GeSSe, 2D slab, under an in-plane biaxial strain of -1.6%; PET-OMat-S (machine-learned potential); E_strain 5.352 meV per atom; mean in-plane 2D stress (positive = tensile) -1.541 N/m
Cd₂FeClBr₅ (P3m1, No. 156); r2SCAN+rVV10; electronic DOS in a window of about ±0.2 eV centered on the Fermi energy 0.363 states/eV per atom; spin polarisation in the vicinity of the Fermi level -100 %; largest on-site spin moment 3.618 μB